Computed values

Calculations on HfAg₂SO₆ in Fm3̄m, cubic with r2SCAN (remark: doubtful: two programs disagree under PBEsol) yield a formation enthalpy of -1.40 eV/atom.